## ordered ScTe₀.₂₅Se₀.₇₅ (space group Pm3̄m)
GGA-PBEsol results
remark: doubtful: the cell and its end members may not have kept one structure
enthalpy of mixing ΔH_mix from the Fm3̄m end members ScSe and ScTe: 53.18 meV/atom